MACE-MPA-0 (machine-learned potential) predicts that the (100) face of GaNi₂Y₂ [Immm] (8.3 Å thick layer) has a γ_surf of 1.23 J/m².
DFT (PBEsol) gives the (001) face of Ag₄Au [I4/mmm] (10.3 Å thick layer) a γ_surf of 1.12 J/m².
r2SCAN meta-GGA gives the (100) surface of LuCoO3 perovskite [Pnma] (10.8 Å film) a γ_surf of 1.89 J/m².
r2SCAN meta-GGA gives the (11-20) surface of SrCaNI [R-3m] (9.6 Å film) a γ_surf of 0.59 J/m².
PET-OMat-S (machine-learned potential) predicts that the (100) face of RuV₇ [I4/mmm] (8.4 Å thick layer) has a γ_surf of 2.61 J/m².
HSE06 hybrid DFT predicts that the (10-11) surface of Ta6NbCo6 [R-3m] (4.2 Å film) (remark: doubtful: it includes the strain energy of another functional's geometry) has a γ_surf of 2.53 J/m².
r2SCAN meta-GGA gives the (110) face of AuSn [Pm-3m] (14.8 Å thick layer) a γ_surf of 0.39 J/m².
r2SCAN+SOC gives the (11-20) surface of Zn5S2SeTe2 [R3m] (4.0 Å film) (remark: doubtful: it includes the strain energy of another functional's geometry) a γ_surf of 0.24 J/m².
MACE-MPA-0 (machine-learned potential) predicts that the (100) face of In₃N₂P [Imm2] (5.6 Å thick layer) has a γ_surf of 0.82 J/m².
r2SCAN meta-GGA predicts that the (101) face of ZrRb₂Cl₄Br₂ [I4/m] (6.0 Å thick layer) has a γ_surf of 0.07 J/m².
HSE06 hybrid DFT predicts that the (10-10) face of AlCo₃Nb₂ [P6₃/mmc] (8.4 Å thick layer) (remark: doubtful: it includes the strain energy of another functional's geometry) has a γ_surf of 2.77 J/m².
DFT (PBEsol) predicts that the (001) face of Pt₂Ta [I4/mmm] (8.4 Å thick layer) has a γ_surf of 2.57 J/m².